Simulation summary

Task: estimate the r²SCAN shifted to the HSE06 gap result for Pr2Mo4O15 [P-1].
Answer: n_∞ 2.02, high-frequency dielectric constant ε_∞ 4.07, real refractive index (589 nm) 2.07, Δn (long-wavelength limit) 0.058, birefringence (λ = 589 nm) 0.060 and Abbe number V_d 27

Task: estimate the r²SCAN+rVV10 shifted to the HSE06 gap result for RaCdOSe [P63mc].
Answer: n_∞ 2.23, high-frequency dielectric constant ε_∞ 4.96, real refractive index (589 nm) 2.39, Δn (long-wavelength limit) 0.161, birefringence (λ = 589 nm) 0.241 and direct optical absorption onset E_onset at 1 μm⁻¹ 2.46 eV